| Crystal | Space group | System | Theory | Remark | Result | expt. |
|---|---|---|---|---|---|---|
| fluorite SrF2 | Fm-3m | (110) surface, 6.0 Å film | HSE06@PBE | - | computed smallest direct gap 7.240 eV | - |
| K | Im-3m | - | PBEsol | - | density of states within about 0.4 eV of the Fermi level 0.752 states/eV per atom; Drude plasma energy (mean over directions) 4.248 eV; resistivity times mean free path, ρλ (mean over directions) 21.62 10⁻¹⁶ Ω m² | plasma energy = 3.84 eV (300 K, extrapolated from infrared, Drude fit from infrared) |
| MgGeO₃ | C2/m | - | PBEsol | doubtful | hole mass (harmonic mean over directions) 7.672 m_e | - |
| SiC₃ | Cm | - | Tersoff (force field) | - | energy of mixing from Si and C in the C2/m structure 548.0 meV/atom | - |
| Na₂ReI₆ | R-3 | free-standing 2D crystal, 1 layer | PBE | - | largest spin moment on one atom 2.713 μB | - |
| ordered InSe₀.₅S₀.₅ | P-3m1 | free-standing 2D crystal, 3 layers | LDA | doubtful | electron affinity 4.95 eV | - |
| ordered AlP₀.₈As₀.₂ | I-4 | - | PBEsol | - | volume 20.9 Å³/atom | - |
| Ti₄AlGeC₂ | P-6m2 | neutral Al-on-Ge antisite, under -1.2% of biaxial strain in the (0001) plane (on the ordered crystal's own axes), 32-atom cell | PBE | - | mean outward shift of the defect site's first shell of neighbours 0.011 Å; largest shift of a host atom 0.029 Å | - |
| ordered Hf₀.₇₅Ti₀.₂₅S₂ | P2/m | neutral Hf vacancy defect (site 3 of 3), 24-atom cell, from the pure elements | PBE+D3(BJ) | doubtful | formation energy 9.10 eV | - |
| NbMo3Co8 | P-4m2 | - | PBE | - | magnetic moment 0.46 μB/atom | - |
| Ge5STe4 | Cm | - | PBEsol | - | shortest distance between two atoms 2.485 Å | - |
| K₂Sn₂O₃ | I2₁3 | substitutional In impurity at the Sn site, 1 in 8 | PBEsol | doubtful | net spin moment of the cell 0.406 μB; largest spin moment on one atom 0.087 μB | - |
| LiHg₃(0001) surface | P6₃/mmc | 9.4 Å film | LDA | - | work function 4.35 eV | - |
| GeSiCSn | R3m | (11-20) surface, 3.7 Å film | PBEsol | - | ionization potential 4.95 eV | - |
| ordered NiSb₀.₅As₀.₅ | P-6m2 | - | LDA | - | density of states within about 0.2 eV of the Fermi level 0.513 states/eV per atom; mean Fermi velocity 5.944 10⁵ m/s | - |
| Al₃N₂As(11-20) surface | P3m1 | 6.5 Å film | PBE | - | ionization potential 4.41 eV | - |